Simulation summary

Calculations on SiH<sub>3</sub>SiH<sub>2</sub> adspecies on the Si termination of C54 TiSi<sub>2</sub>(111) with optB88-vdW//rev-vdW-DF2 (remark: the same calculation in rev-vdW-DF2 missed its lab check) yield a formation energy relative to SiH<sub>4</sub>(g) and H<sub>2</sub>(g) of -0.48 eV.

Calculations on the gas-phase reaction Zr(tBu)4 → ZrH(tBu)3 + Me2C=CH2 with r2SCAN-D4//PBE0-D3(BJ) (remark: not checked against measurements) yield a ΔrH(298 K) of 83.6 kJ/mol.